DFT results

Formula, Symmetry, Case, Functional, Remark, Result
monoclinic HfO2, P21/c, "Si on Hf's site next to Zr on Hf's site, charge +1, spin 1/2, about C1 symmetry, nucleus: O with 3 Hf at 2.04 to 2.14 Å, 2.7 Å from the atom with the most spin", r²SCAN on HSE06 geometries, in a test radical the isotropic part was over 25% off the all-electron value, isotropic ¹⁷O hyperfine coupling a -7.93 MHz; axial ¹⁷O hyperfine coupling b (A∥ = a + 2b) -6.73 MHz
sapphire (Al2O3), -, "pair made of a Zr dopant on an Al site and a Zr dopant on an Al site, charge -1, spin 1/2, about Ci symmetry, nucleus: O with 2 Al at 1.74 to 1.83 Å and 2 Zr at 2.09 to 2.12 Å, 2.09 Å from the atom with the most spin, mean of 2 alike", HSE06, -, isotropic ¹⁷O hyperfine coupling a 2.11 MHz; axial ¹⁷O hyperfine coupling b (A∥ = a + 2b) -3.68 MHz; quadrupole coupling eQVzz/h of ¹⁷O -2.26 MHz; field-gradient asymmetry η 0.40; net spin on the atom (in its Voronoi cell) 0.048 electrons; net p spin on the atom (in its PAW sphere) 0.012 electrons